Calculated properties

an interstitial O2 molecule in amorphous InGaZnO4 of low density (5.53 g/cm³), charge -2, as a peroxide ion, with O bonded to Ga at 1.92 Å, In at 2.60 Å, and O bonded to Zn at 1.94 Å, Ga at 2.04 Å, In at 2.37 Å
functional: r2SCAN
remark: a learned potential made the glass
interatomic distance in the O–O bond: 1.537 Å
highest harmonic LVM wavenumber of the defect in a rigid host: 816 1/cm
average net Bader charge on that O: -0.72 e